[PBE0-D3(BJ)] gas-phase reaction HfHCl3 → HfCl3 + H: Hf-L bond length in the reactant (L = leaving ligand, bound through H) = 1.811 Å, total Mayer-Wiberg bond order to the leaving ligand = 0.86, relaxed force constant of the dissociating bond = 187 N/m, net Bader charge on the leaving group in the reactant = -0.51 e, electronic dissociation energy to unrelaxed fragments = 332 kJ mol⁻¹